## orthorhombic ordered SnS<sub>0.5</sub>Se<sub>0.5</sub> (Pmn2<sub>1</sub>), +2% (010) biaxial strain, out-of-plane dimension fixed
GW (G0W0@PBE) results
calculated minimum direct band gap: 1.356 eV

## rhombohedral LiNbS<sub>3</sub> (R3c), +1.5% (0001) biaxial strain
HSE06 hybrid DFT results
calculated minimum direct band gap: 1.635 eV

## HfSSe, sheet
DFT (PBE) results
calculated minimum direct band gap: 1.629 eV

## tetragonal Ba<sub>2</sub>PbHf<sub>3</sub>O<sub>9</sub> (P4/mmm), external pressure of 4 GPa
HSE06 hybrid DFT results
calculated minimum direct band gap: 4.762 eV

## Na3CuO2 (Ibam), -2.4% biaxial strain in the (001) plane
GLLB-SC results
calculated minimum direct band gap: 3.786 eV

## trigonal LaYO<sub>3</sub> (P-3m1)
DFT (PBEsol) results
calculated minimum direct band gap: 3.864 eV

## monoclinic LiAgO (C2/c), external pressure of 2.5 GPa
HSE06 hybrid DFT results
calculated minimum direct band gap: 2.115 eV

## tetragonal ordered ZnS<sub>0.5</sub>Se<sub>0.5</sub> (P-4m2), +1.5% (001) biaxial strain, out-of-plane dimension fixed
HSE06@PBE results
calculated minimum direct band gap: 2.387 eV